Q: What does SevenNet-l3i5 (machine-learned potential) give for Ta$_7$Cr (space group Cmmm)?
A: The average volume per atom is 17.7 Å³/atom.